Calculated properties

HSE06 gives NaHCl2 (Pnnm) a computed band gap of 7.0 eV.

HSE06 predicts that GeSi6C (P3m1) has a density of states within about 0.2 eV of the Fermi level of 0.041 states/eV per atom.

PBEsol predicts that orthorhombic KNbO3 (biaxially strained by +1.2% in the (001) plane) has an energy relative to the unstrained cell of 3.827 meV/atom and a mean in-plane stress, positive in tension of 3.905 GPa.

TASK gives RbNa2P (Pmmn) (remark: doubtful) a hole mass (harmonic mean over directions) of 1.587 m_e.

SOGGA gives Zn3SeTe2 (P6_3mc) a mean electron effective mass of 0.10 electron masses.

HSE06 predicts that ScRhPtPd (Pmmm) has a lowest optical phonon at the zone centre (negative if imaginary) of 125.3 cm⁻¹.

r²SCAN+SOC gives HfAu2Cu (P4/mmm) a computed band gap of 0.0 eV.

r2SCAN gives BaCaTi2O6 (R3) a static dielectric constant of 17.

LDA predicts that VFe2 (I4/mmm) (remark: doubtful) has a net magnetic moment of 1.1 μB per atom.

r²SCAN+rVV10 predicts that SrCa3Cu (Pm-3m) (remark: doubtful) has a density of states within about 0.2 eV of the Fermi level of 1.062 states/eV per atom.

r2SCAN predicts that CsLuS2O8 (P-3m1) (remark: doubtful: two programs disagree under PBEsol) has a lowest optical phonon at the zone centre (negative if imaginary) of -64.99 cm⁻¹.

PET-MAD-S 1.6+D3(BJ) (machine-learned potential) gives Bi4Se4Br3Cl (Cm) a volume of 31 Å³ per atom.

PBEsol predicts that Ag3TaSSe3 (R3m) (biaxially strained by -1.5% in the (0001) plane) has an energy relative to the unstrained cell of 1.409 meV/atom and a mean in-plane stress, positive in tension of -0.512 GPa.

PBEsol gives La2ZnCu3 (Pmm2) a bulk modulus of 70 GPa.

PBEsol gives ZrNb2Al2 (P4/mbm) a density of states within about 0.2 eV of the Fermi level of 0.641 states/eV per atom, a shear modulus (Hill average) of 93.89 GPa, a Young's modulus (Hill average) of 232.0 GPa, an elastic constant C11 of 272.0 GPa, an elastic constant C12 of 65.89 GPa and an elastic constant C13 of 102.8 GPa.

MS2 gives NbSnSeTe3 (P3m1) (remark: doubtful: it includes the strain energy of another functional's geometry) a formation energy of -0.3 eV per atom.